First-principles data

Al9NbTi2 (space group C2/m) was studied in DFT-PBE (remark: doubtful: it relaxed to a cell whose proportions differ from the given one's by over 8%), where its electronic density of states near the Fermi level (within about 0.4 eV) equals 0.368 states/eV per atom.
Within PBEsol+SOC, a two-dimensional (2D) nanosheet of WNbS2Se2 (remark: doubtful) is found to have an electronic density of states near the Fermi level (within about 0.4 eV) of 0.473 states/eV per atom.
A Ga_Al center in B20 AlPt (space group P2_13) (x_Ga = 12.5%) was studied in rev-vdW-DF2, where its electronic density of states near the Fermi level (within about 0.4 eV) equals 0.180 states/eV per atom.
A Bi_Ge center in Pd2CaGe2 (space group I4/mmm) (biaxially strained by -1.5% in the ordered crystal's own (001) plane, 1 out of 10) was studied in DFT-PBE, where its electronic density of states near the Fermi level (within about 0.4 eV) equals 0.534 states/eV per atom.
Pt2MoSi3 (space group Pmc2_1) was studied in LAK, where its electronic density of states near the Fermi level (within about 0.4 eV) equals 0.196 states/eV per atom.
Within DFT-PBE, a Sb_S center (next to 5 S, 2 W and 2 Zr) in WZrS4 (space group Pc) (x_Sb = 6.25%) is found to have an electronic density of states near the Fermi level (within about 0.4 eV) of 0.458 states/eV per atom.
Within DFT-PBE, a Nb_Mo center in Mo2W5 (space group I4/mmm) (x_Nb = 10%) is found to have an electronic density of states near the Fermi level (within about 0.4 eV) of 0.498 states/eV per atom.
Within DFT-r2SCAN, a neutral Th interstitial in ThRhSi3 (space group I4mm) (25-atom cell) is found to have an electronic density of states near the Fermi level (within about 0.4 eV) of 0.367 states/eV per atom.
An I_Te center (site 3 of 5) in Ge2InSbTe5 (space group P3m1) (1-in-20 replacement) was studied in r2SCAN+rVV10, where its electronic density of states near the Fermi level (within about 0.4 eV) equals 0.281 states/eV per atom.
A V_La^0 center in AuLa (space group Cmcm) ((001)-oriented, in-plane biaxial strain of -0.5%, supercell size 24 atoms) was studied in DFT-PBEsol, where its electronic density of states near the Fermi level (within about 0.4 eV) equals 0.848 states/eV per atom.
An Ag_Cu center in AlIrCu (space group Pmmm) (1-in-8 replacement) was studied in DFT-PBEsol, where its electronic density of states near the Fermi level (within about 0.4 eV) equals 0.357 states/eV per atom.
Within AM05, an O_B center in orthorhombic CrB (1-in-12 replacement) is found to have an electronic density of states near the Fermi level (within about 0.4 eV) of 0.686 states/eV per atom.
Within GFN1-xTB (tight binding), Co substituting for Si (next to 2 Ge and 2 Si) in Si2CGe (space group Pmm2) (1 in 16) is found to have an electronic density of states near the Fermi level (within about 0.4 eV) of 0.223 states/eV per atom.
Within revPBE, a neutral O interstitial in SnGe (space group R-3m) (28-atom cell) is found to have an electronic density of states near the Fermi level (within about 0.4 eV) of 0.050 states/eV per atom.
In2TeSe (space group P4/mmm) was studied in DFT-PBE, where its electronic density of states near the Fermi level (within about 0.4 eV) equals 0.418 states/eV per atom, its Hill-averaged shear modulus G_H equals 21.24 GPa, its polycrystalline Young's modulus (Hill) equals 54.95 GPa, its formation energy referenced to the Fm-3m phases of InTe and InSe equals 22.83 meV atom⁻¹, its Poisson's ratio from the Hill-averaged bulk and shear moduli equals 0.293 and its polycrystalline longitudinal sound velocity equals 3.388 km s⁻¹.
Within DFT-r2SCAN, Hf8C5 (space group R-3m) (remark: doubtful: the average over energy may be far from the value at the Fermi level itself, and can even change the other way) is found to have an electronic density of states near the Fermi level (within about 0.4 eV) of 0.363 states/eV per atom.
Within DFT-PBE, a V_Ti^0 center in gamma-CuTi (space group P4/nmm) (calculated in a cell of 32 atoms) is found to have an electronic density of states near the Fermi level (within about 0.4 eV) of 0.732 states/eV per atom.
Within WC, Ta2C (space group Pbcn) is found to have an electronic density of states near the Fermi level (within about 0.4 eV) of 0.362 states/eV per atom.
Within DFT-PBE, a neutral N vacancy (site 1 of 4) in Ga2NAs (space group Cm) (32-atom cell) is found to have an electronic density of states near the Fermi level (within about 0.4 eV) of 0.128 states/eV per atom.
Within DFT-r2SCAN, a neutral As vacancy in Nb2CAs MAX phase (space group P63/mmc) (32-atom cell) is found to have an electronic density of states near the Fermi level (within about 0.4 eV) of 0.383 states/eV per atom.
TaNbN2 (space group P-6) was studied in AM05, where its electronic density of states near the Fermi level (within about 0.4 eV) equals 0.125 states/eV per atom.
A Ga_Si center (site 1 of 2) in PtCoGeSi (space group Pm) (x_Ga = 25%) was studied in DFT-PBE, where its electronic density of states near the Fermi level (within about 0.4 eV) equals 0.374 states/eV per atom.
Within DFT-r2SCAN, a Sr_Ba center in ZnCuBaAs2 (space group I-4m2) (1-in-5 replacement) is found to have an electronic density of states near the Fermi level (within about 0.4 eV) of 0.393 states/eV per atom.
Within rev-vdW-DF2, W3Ta2N5 (space group P-6m2) is found to have an electronic density of states near the Fermi level (within about 0.4 eV) of 0.375 states/eV per atom.